Sc2S3 (C2/m, monoclinic) / DFT-r2SCAN / elastic Debye temperature 458.7 K